compound	system	theory	remark	BE(O 1s) relative to E_vac of the surface prior to adsorption (single-line experimental calibration) [eV]	O 1s BE shift from the substrate signal [eV]	ΔBE_initial(O 1s) vs. substrate peak [eV]	final-state component of the O 1s CLS (referenced to the substrate line) [eV]
α-cristobalite SiO2(101) with 4.9 single silanols per nm²	surface O atom (bonded to Si, and to Si of the adsorbate; level with the adsorbate-free surface's top heavy atom) beside the adsorbed product of the step O-SiMe2(NMe2)* + N2H4 → O-SiMe2(NHNH2)* + HNMe2 (earlier: SiMe2(NMe2)2 binds at O-H and loses NMe2 as HNMe2), coverage 0.61 per nm²	r2SCAN ΔSCF on r2SCAN+rVV10 geometries	its lab check passed, but had no case like this; the product may have lower forms	537.55	-0.43	-0.37	-0.06